RPBE predicts that ordered Al-for-Ge substitution (1 per 16 Ge sites) in Ge [Fd-3m, no. 227] (charge-neutral Ge15Al cell with F-43m symmetry, under [111] uniaxial tensile stress, remaining stresses zero) (remark: not checked against measurements; earlier instabilities weren't tested) has a theoretical tensile strength, taken at the first true-stress peak of 11.3 GPa, an engineering strain at the peak of the tensile stress–strain curve of 17.5 % and a relative change in theoretical tensile strength σth vs. the pure host of 3.3 %.

GGA-PBEsol predicts that cubic Ru [Fm-3m, no. 225] (uniaxial tension along [111] superimposed on a constant hydrostatic tensile stress of 2 GPa, other stress components relaxed, stress and strain relative to the hydrostatic state) (remark: not checked against measurements; in r2SCAN an instability sets in before the peak) has a theoretical tensile strength, taken at the first true-stress peak of 52.8 GPa and an engineering strain at the peak of the tensile stress–strain curve of 20 %.